DFT results

Calculations on intermetallic VPdGa2 [P4/mmm] with GGA-PBEsol yield an elastic constant C13 of 150.9 GPa, an elastic constant C33 of 203.7 GPa, an elastic constant C44 of 82.45 GPa, an intraband plasma frequency ω_p (isotropic average) of 4.279 eV, an in-plane Drude plasma frequency of 3.886 eV and an ω_p ∥ c of 4.972 eV.
With LDA+U, we obtain for ZrSn2O6 (zirconium tin oxide) [P-31m] an elastic constant C13 of 149.0 GPa, an elastic constant C33 of 212.4 GPa, an elastic constant C44 of 130.5 GPa, a ν_H of 0.294, a longitudinal sound velocity v_l (polycrystalline) of 7.008 km/s and a speed of sound (shear waves, polycrystal) of 3.783 km/s.
With HSE06+D3(BJ), we obtain for Mg2AsPS6 [R3] an elastic constant C13 of 8.23 GPa, an elastic constant C33 of 41.33 GPa, an elastic constant C44 of 11.13 GPa and a ν_H of 0.225.
Calculations on CdSiF6 [R-3] with SG4 yield an elastic constant C13 of 18.27 GPa, an elastic constant C33 of 60.67 GPa, an elastic constant C44 of 35.79 GPa, a ν_H of 0.114, a longitudinal sound velocity v_l (polycrystalline) of 3.441 km/s and a speed of sound (shear waves, polycrystal) of 2.272 km/s.
Calculations on CaN2 (calcium nitride) [I4/mmm] with GGA-PBEsol yield an elastic constant C13 of 30.49 GPa, an elastic constant C33 of 361.4 GPa, an elastic constant C44 of 22.26 GPa, a ν_H of 0.296, a longitudinal sound velocity v_l (polycrystalline) of 7.039 km/s and a speed of sound (shear waves, polycrystal) of 3.791 km/s.
Calculations on RbCdP (rubidium cadmium phosphide) [P63/mmc] with PBEsol+D3(BJ) yield an elastic constant C13 of 13.49 GPa, an elastic constant C33 of 39.33 GPa, an elastic constant C44 of 18.07 GPa, a ν_H of 0.229, a longitudinal sound velocity v_l (polycrystalline) of 3.887 km/s and a speed of sound (shear waves, polycrystal) of 2.303 km/s.
With GGA-PBEsol, we obtain for ordered Mg0.8Zn0.2S [I-4m2] an elastic constant C13 of 54.10 GPa, an elastic constant C33 of 79.03 GPa, an elastic constant C44 of 29.11 GPa, a ν_H of 0.351, a longitudinal sound velocity v_l (polycrystalline) of 6.024 km/s and a speed of sound (shear waves, polycrystal) of 2.883 km/s.
With HSE, we obtain for intermetallic V2In [I4/mmm] an elastic constant C13 of 91.81 GPa, an elastic constant C33 of 220.0 GPa, an elastic constant C44 of 116.5 GPa, a ν_H of 0.236, a longitudinal sound velocity v_l (polycrystalline) of 6.034 km/s and a speed of sound (shear waves, polycrystal) of 3.547 km/s.